We ran HSE06 on a neutral Al-on-Rh antisite in LaRhPd2Al4 in R-3m (32-atom cell) and found that its DOS within ~0.4 eV of EF is 0.364 states/eV per atom. When Sn4AuAg11 in Pmmm (intermediate pair configuration) is calculated with r2SCAN, the DOS within ~0.4 eV of EF is 0.276 states/eV per atom and the defect pairing energy (negative when pairing is favourable) is -0.018 eV. We ran HSE12s on Ni5Pd2Co7 in P3m1 (remark: doubtful: the run may have ended in a false, metastable or unconverged electronic or spin state) and found that its DOS within ~0.4 eV of EF is 0.296 states/eV per atom, its spin polarization near the Fermi level is -28.66 % and its largest local magnetic moment (spin contribution) is 2.350 Bohr magnetons. We ran PBEsol on CoY6Br10 in P-1 and found that its DOS within ~0.4 eV of EF is 0.333 states/eV per atom, its spin polarization near the Fermi level is -16.60 % and its largest local magnetic moment (spin contribution) is 0.059 Bohr magnetons. We ran HSE06 on Fe12B5Si in Immm and found that its DOS within ~0.4 eV of EF is 0.278 states/eV per atom, its spin polarization near the Fermi level is -21.53 % and its largest local magnetic moment (spin contribution) is 2.933 Bohr magnetons. We ran MGGAC on Ni3Ti4 in R-3 and found that its DOS within ~0.4 eV of EF is 1.204 states/eV per atom. When ScSnO2 in R-3m is calculated with r²SCAN+SOC, the DOS within ~0.4 eV of EF is 0.120 states/eV per atom. We ran HSE06 on a neutral vacant titanium site (15-fold site) in Ni2Ti3Si3 in Cmcm (supercell of 48 atoms) and found that its DOS within ~0.4 eV of EF is 0.424 states/eV per atom. We ran BEEF-vdW on Sc substituting for Y in LaY2Ir7Cu2 in C2/m (1 in 6) and found that its DOS within ~0.4 eV of EF is 0.735 states/eV per atom. We ran vdW-DF2 on a substitutional phosphorus impurity at the carbon site in AuNb4SiC2 in P-6m2 (1 in every 8 substituted) and found that its DOS within ~0.4 eV of EF is 0.537 states/eV per atom. When Ag3Cu2NiIr in Cm is calculated with HISS, the DOS within ~0.4 eV of EF is 0.348 states/eV per atom and the formation energy referenced to the Cm phases of IrNiCu5 and IrNiAg5 is 57.90 meV per atom. When SrPd4Ag in F-43m is calculated with optB86b-vdW, the DOS within ~0.4 eV of EF is 0.619 states/eV per atom. We ran optB86b-vdW on CaRuPtSi2 in I-4m2 and found that its DOS within ~0.4 eV of EF is 0.351 states/eV per atom. When a neutral vacant copper site (site 3 of 3) in AlCu3Ni4 in Pmm2 (supercell of 32 atoms) is calculated with HSE06, the DOS within ~0.4 eV of EF is 0.477 states/eV per atom. When a neutral hafnium antisite on the iridium site in Ir3HfB4 in P63/m (supercell of 32 atoms) is calculated with r²SCAN+D3(BJ), the DOS within ~0.4 eV of EF is 0.252 states/eV per atom. When a substitutional nickel impurity at the palladium site in InAgPdRh in F-43m (1 in every 8 substituted) is calculated with r2SCAN, the DOS within ~0.4 eV of EF is 0.341 states/eV per atom. When a substitutional gold impurity at the aluminum site in aluminium diboride in P6/mmm (4.17% Au substitution) is calculated with HSE06, the DOS within ~0.4 eV of EF is 0.117 states/eV per atom. We ran HSE06 on a substitutional gallium impurity at the cobalt site in Ni4Pt5Co4 in P-1 (1 in every 8 substituted) and found that its DOS within ~0.4 eV of EF is 0.296 states/eV per atom, its spin polarization near the Fermi level is -15.23 %, its net magnetic moment of the simulation cell (spin only) is 25.45 Bohr magnetons and its largest local magnetic moment (spin contribution) is 2.427 Bohr magnetons. When VPt12Zn3 in P4/mmm is calculated with WC, the DOS within ~0.4 eV of EF is 0.771 states/eV per atom. We ran r2SCAN on a substitutional gallium impurity at the silicon site in CoFeSi in Pnma (25% Ga substitution) and found that its DOS within ~0.4 eV of EF is 0.651 states/eV per atom, its spin polarization near the Fermi level is -45.93 %, its net magnetic moment of the simulation cell (spin only) is 12.8 Bohr magnetons and its largest local magnetic moment (spin contribution) is 2.658 Bohr magnetons. When Cl substituting for Se (site 1 of 2) in Nb2MoSe2Te4 in P3m1 (1 in 8) is calculated with rVV10 (remark: doubtful: the cells may differ in a second way, such as a distortion that only some of them made, so their differences needn't come from the stated change), the DOS within ~0.4 eV of EF is 0.767 states/eV per atom. We ran v2-sregTM on NbVMn2 in P4/mmm and found that its DOS within ~0.4 eV of EF is 0.458 states/eV per atom. We ran HSE06 on Ru4Ti5MgZr2 in I4mm (two dopants in close proximity) and found that its DOS within ~0.4 eV of EF is 0.485 states/eV per atom. We ran HISS on Cu4La3P4 in Immm and found that its DOS within ~0.4 eV of EF is 0.281 states/eV per atom. We ran HSE06 on MoWCr2C4 in Pmm2 and found that its DOS within ~0.4 eV of EF is 0.190 states/eV per atom. When a substitutional tin impurity at the platinum site in Cu3Au-type InPt3 (1 in every 24 substituted) is calculated with SOGGA, the DOS within ~0.4 eV of EF is 0.510 states/eV per atom. We ran PBEsol on neutral interstitial selenium in BiSc4Se3 in Pmmm (supercell of 32 atoms) and found that its DOS within ~0.4 eV of EF is 0.510 states/eV per atom. When a substitutional phosphorus impurity at the oxygen site (next to 1 Mo, 1 Ti and 1 V) in MoTiV2O8 in Immm (1 in every 24 substituted) is calculated with HSE06, the DOS within ~0.4 eV of EF is 0.015 states/eV per atom, the net magnetic moment of the simulation cell (spin only) is 11 Bohr magnetons and the largest local magnetic moment (spin contribution) is 1.664 Bohr magnetons. We ran PBEsol on Al7Ga5 in C2/m and found that its DOS within ~0.4 eV of EF is 0.402 states/eV per atom. When a neutral Pd vacancy (site 1 of 3) in ScPd5In4 in P4/mmm (40-atom cell) is calculated with PBEsol, the DOS within ~0.4 eV of EF is 0.398 states/eV per atom. When a substitutional tantalum impurity at the platinum site in Al3Pt2 in P-3m1 (1 in every 18 substituted) is calculated with rSCAN, the DOS within ~0.4 eV of EF is 0.267 states/eV per atom. We ran PBEsol on Pt7Ti in C2/m and found that its DOS within ~0.4 eV of EF is 0.825 states/eV per atom.